r2SCAN+rVV10 predicts that SmSbTe (P4/nmm) has a dNN(Sb–Sb) of 3.03 angstrom and a dNN(Sm–Te) of 3.18 angstrom. r2SCAN predicts that a small electron polaron in orthorhombic SZO (Pnma) (remark: no self-trapped carrier was found) has a polaron binding energy of 0.00 eV. r2SCAN+rVV10 gives the (10-11) surface of BaMg2Sb2 (P-3m1) (ending in Mg over Sb) an E_surf of 0.50 J/m^2. r2SCAN+rVV10 with HSE06 band edges gives a nickel dopant on a scandium site in ScOCl (scandium oxychloride) (Pmmn) (in the growth environment that most promotes this defect) (remark: further charges may be stable) a ΔHf (EF = E_VBM + Eg/2) of 0.92 eV. r2SCAN with HSE06 band edges gives the aluminum interstitial in monoclinic hafnia (P21/c) (in the growth environment that most promotes this defect) (remark: further charges may be stable) an E_f(q = +3, EF = E_VBM) of -8.44 eV, an E_f(q = +2, EF = E_VBM) of -3.92 eV and an E_f(q = +1, EF = E_VBM) of 0.27 eV. r2SCAN with HSE06 band edges gives gallium on the strontium site in paracelsian-type SrGa2Si2O8 an unpaired electron count at charge +1 of 0.00, an unpaired electron count at charge 0 of 1 and an unpaired electron count at charge -1 of 0.00. HSE06 gives the aluminum–nitrogen complex (Al_Mg–N_O) in rock-salt magnesium oxide (remark: Al_Mg–N_O(+4) may not be converged) a spin magnetic moment in the +4 charge state of 0 Bohr magnetons. r2SCAN with HSE06 band edges gives interstitial magnesium in Mg6SeS5 (C2/m) (remark: further charges may be stable) an emission FWHM at 300 K for hole capture in charge state +1 of 0.53 eV.